First-principles data

[r2SCAN+rVV10] lanthanum(0001) (P63/mmc) on erbium(0001) (P63/mmc): work of separation = 1.99 J m⁻², minimum atom–atom distance between film and substrate = 3.22 Å, ΔΦ (La relative to Er) = -0.0249 eV
[r2SCAN+rVV10] germanium telluride (100) (Fm-3m) on boron phosphide (110) (F-43m): work of separation = 1.11 J m⁻², minimum atom–atom distance between film and substrate = 2.06 Å, interface dipole = -0.996 eV
[r2SCAN+rVV10] calcium fluoride (111) (Fm-3m) on lanthanum oxide (01-11) (P-3m1), lattice match 2: work of separation = 0.985 J m⁻², minimum atom–atom distance between film and substrate = 2.28 Å, interface dipole = 0.0329 eV
[r2SCAN+rVV10] tantalum hemicarbide (0001) (P-3m1) on indium monoselenide (0001) (R3m), lattice match 2 (remark: this method failed a lab check: work of separation): work of separation = 1.99 J m⁻²
[r2SCAN+rVV10] LiPd(10-10) (P-6m2) on boron(11-20) (R-3m) (remark: this method failed a lab check: work of separation): work of separation = 3.13 J m⁻²
[r2SCAN+rVV10] yttrium dititanate (100) (Fd-3m) on silver hexafluoroantimonate (100) (Ia-3): work of separation = 0.856 J m⁻², minimum atom–atom distance between film and substrate = 2.19 Å, interface dipole = 0.132 eV
[r2SCAN+rVV10] barium titanate (210) (P4mm) on beryllium oxide (10-10) (P63mc): work of separation = 1.67 J m⁻², minimum atom–atom distance between film and substrate = 1.60 Å, interface dipole = -0.641 eV
[r2SCAN+rVV10] cadmium selenide (10-10) (P63mc) on aluminum titanate (011) (Cmcm): work of separation = 0.303 J m⁻², minimum atom–atom distance between film and substrate = 2.47 Å, interface dipole = 0.419 eV